Compound  Space group  Theory  Constant-volume specific heat capacity at 298 K [J g⁻¹ K⁻¹]
K2Bi8Se13  C2/m  r2SCAN+rVV10  0.202
Ag2HgSiS4  Pmn21  DFT (r2SCAN)  0.313